Formula; Symmetry; Case; Theory; Remark; A_iso(¹¹⁵In) [MHz]; b(¹¹⁵In) (A∥ = a + 2b) [MHz]
InGaZnO4; P2/m; Re on Ga's site, Ga and Zn ordered in rows, charge +3, spin 1/2, about Cs symmetry, nucleus: In with 6 O at 2.11 to 2.36 Å, 3.72 Å from the atom with the most spin, mean of 2 alike; PBEsol on HSE06 geometries; the isotropic part lacks core polarization; 45.9; 1.64
cubic indium oxide; -; In-site Co (Co_In), charge +1, spin 1/2, on the In site with 6 O at a mean 2.18 Å, about S6 symmetry, nucleus: In with 6 O at 2.12 to 2.27 Å, 3.3 Å from the atom with the most spin, mean of 6 alike; r²SCAN on HSE06 geometries; the isotropic part lacks core polarization; 3.74; 1.61
diamond cubic silicon; -; In on a lattice site (In_Si), charge 0, spin 1/2, about Cs symmetry, nucleus: In with 4 Si at 2.52 to 2.60 Å, part of the defect, 2.6 Å from the atom with the most spin; DD-PBE0 on HSE06 geometries; "the cell is far too small for this state; the isotropic part lacks core polarization"; -62.0; 38.1
zinc-blende indium phosphide; F-43m; vacancy–vacancy complex (V_P–V_In), charge +1, spin 1/2, about Cs symmetry, nucleus: In with 4 P at 2.53 to 2.58 Å, 2.55 Å from the atom with the most spin, mean of 2 alike; hybrid DFT (HSE06); the isotropic part lacks core polarization; -111; 4.16